Simulation summary

## RuAl (space group Pm-3m), Ir on Ru's site
GGA-PBEsol results
remark: not checked against measurements
defect formation energy relative to the lowest-energy Ir site at the Ru-rich limit where a native defect becomes spontaneous: 0.00 eV
defect formation energy relative to the lowest-energy Ir site at the Al-rich limit where a native defect becomes spontaneous: 0.00 eV
relative formation energy of Ir (most stable site = 0) at chemical potentials midway between the two limits: 0.00 eV